DFT results

When Cu3 Ga2 Ni3 [Pmmm, #47] is calculated with r2SCAN, the a-axis length is 3.616 Å, the b lattice parameter is 3.683 Å, the lattice parameter c is 6.911 Å, the ρ is 9.133 g/cm^3 and the mean distance to the closest neighbouring atom is 2.490 Å.
We ran r²SCAN+D3(BJ) on Hf1 S1 Se1 [C2/m, #12] and found that its a-axis length is 24.98 Å, its b lattice parameter is 3.683 Å, its lattice parameter c is 6.368 Å, its ρ is 6.757 g/cm^3, its mean distance to the closest neighbouring atom is 2.574 Å and its lattice angle β of the conventional cell is 103.7 degrees.